DFT results

## WRu5 [P-62m]
HSE12s results
calculated electronic band gap: 0.0 eV

## ScAgSe2 [P2_12_12_1], (100)-oriented surface, thickness t = 6.0 Å
r2SCAN+D3(BJ) results
CBM depth below vacuum: 4.2 eV

## RbMnVBr6 [P312], neutral Br vacancy, 27-atom cell
HSE06 hybrid DFT results
density of states N(E) averaged over approximately EF ± 0.4 eV: 0.129 states/eV per atom
spin polarization near the Fermi level: 100 %
total spin moment per cell: 22 μ_B
maximum local spin moment: 4.641 μ_B

## Cd4HgSeTe4 [P1]
HISS results
calculated largest energy gap near the Fermi level: 1.375 eV
calculated energy gap between occupied and unoccupied states: 1.375 eV

## RbCl2F [P4/mmm], (110)-oriented surface, thickness t = 8.4 Å
EV93 results
calculated minimum vertical band gap: 2.842 eV

## ordered Hg0.5Zn0.5S [Pna2_1], (010)-oriented surface, thickness t = 4.0 Å
r2SCAN+SOC results
IP: 6.2 eV

## ordered Mg0.2Cd0.8Se0.4Te0.6 [Cm], (010)-oriented surface, thickness t = 8.9 Å
HISS results
CBM depth below vacuum: 3.7 eV

## CaMg3 [P6_3/mmc], (10-10)-oriented surface, thickness t = 11.7 Å
HSE06 hybrid DFT results
remark: doubtful
density of states N(E) averaged over approximately EF ± 0.2 eV: 0.511 states/eV per atom

## FeAl [Imma], (001)-oriented surface, thickness t = 16.3 Å
DFT (PBEsol) results
surface formation energy: 1.9 J m⁻²

## MgZnO2 [I41/amd], (001) surface, 6.4 Å film
r2SCAN meta-GGA results
⟨dNN⟩: 2.098 angstrom
film thickness (nucleus to nucleus): 4.360 angstrom
minimum atomic pair distance r_min: 2.068 angstrom

## ScBi2AlO6 [P21/c], Pb substituting for Bi, 1 in 8
r2SCAN meta-GGA results
substitution energy: 0.9 eV

## Sr2Cu [I4/mmm]
rev-vdW-DF2 results
remark: doubtful: it includes the strain energy of another functional's geometry
formation enthalpy: 0.0 eV per atom

## ordered Sn0.5Ge0.4375Si0.0625 [P3m1], neutral Sn-site vacancy (site 4 of 8), relative to the pure elements, supercell of 48 atoms
r2SCAN+SOC results
remark: doubtful: it includes the strain energy of another functional's geometry
energy of formation: 1.0 eV

## Y3CuZnAg [I4/mmm]
DFT (PBEsol) results
calculated electronic band gap: 0.0 eV

## Ti4C3Ge [P6_3/mmc]
DFT (PBEsol) results
density of states N(E) averaged over approximately EF ± 0.4 eV: 0.275 states/eV per atom

## Ba2Mg4AgAuSi2 [Amm2]
r2SCAN+rVV10 results
remark: doubtful: it includes the strain energy of another functional's geometry
ΔE_mix vs. I4mm BaMg2AuSi and I4mm BaMg2AgSi: -0.125 meV/atom

## ordered Mo0.5W0.5Ru2Ni2 [Amm2]
HSE06 hybrid DFT results
formation enthalpy: 0.3 eV per atom

## K2PbSnAs2 [P3m1], (11-20)-oriented surface, thickness t = 8.4 Å
HSE06 hybrid DFT results
⟨dNN⟩: 2.873 angstrom
film thickness (nucleus to nucleus): 7.381 angstrom
minimum atomic pair distance r_min: 2.606 angstrom

## tetragonal YNbO4 [I4_1/a], (101)-oriented surface, thickness t = 14.0 Å
HSE06 hybrid DFT results
CBM depth below vacuum: 1.2 eV

## SrAuSbTe3 [P2_1/m]
HSE06 hybrid DFT results
length of lattice vector a: 8.980 angstrom
cell length b: 4.422 angstrom
c lattice constant: 9.746 angstrom
ρ: 6.895 g/cm³
⟨dNN⟩: 2.978 angstrom
conventional-cell β: 100.9 degrees

## Cd5HgS4Te2 [P1], neutral Te vacancy (next to 3 Cd and 1 Hg), 24-atom cell
r2SCAN50 results
calculated largest energy gap near the Fermi level: 3.822 eV
calculated energy gap between occupied and unoccupied states: 3.822 eV

## AuInSTe [Cm]
r2SCAN meta-GGA results
density of states N(E) averaged over approximately EF ± 0.4 eV: 0.275 states/eV per atom

## Na3MoCl6 [P-31c], Nb substituting for Mo, 1 in 4
HSE06 hybrid DFT results
remark: doubtful: the run may have ended in a false, metastable or unconverged electronic or spin state
calculated largest energy gap near the Fermi level: 1.703 eV
calculated energy gap between occupied and unoccupied states: 1.703 eV
total spin moment per cell: 3 μ_B

## Pb3Sn2STe4 [R3m], (11-20)-oriented surface, thickness t = 4.4 Å
DFT (PBEsol) results
CBM depth below vacuum: 3.6 eV

## W5Ag3 [Immm], (100)-oriented surface, thickness t = 5.0 Å
HSE06 hybrid DFT results
remark: doubtful: the cell's symmetry or starting geometry may have kept it from a lower structure
work function: 4.0 eV

## Sc2GaSn3 [I4_1/amd], (001)-oriented surface, thickness t = 15.1 Å
HSE06 hybrid DFT results
work function: 4.1 eV

## FrK2H3 [P-3m1]
DFT (PBEsol) results
calculated minimum vertical band gap: 2.135 eV

## Fe2AlSi [Pm-3m]
DFT (PBEsol) results
density of states N(E) averaged over approximately EF ± 0.4 eV: 0.845 states/eV per atom

## CaCl2, (101) surface slab, ca. 14 Å thick, outermost chlorine exchanged for iodine
HSE06 hybrid DFT results
calculated minimum vertical band gap: 4.911 eV

## Nb3W3Ga2 [R32]
LAK results
remark: doubtful: it includes the strain energy of another functional's geometry
formation enthalpy: -0.1 eV per atom

## ZrNiAuAl [P-3m1], (11-20)-oriented surface, thickness t = 10.6 Å
SevenNet-0 (machine-learned potential) results
surface formation energy: 1.2 J m⁻²

## CsNa2H3 [Immm]
r2SCAN meta-GGA results
volume: 20 Å3/atom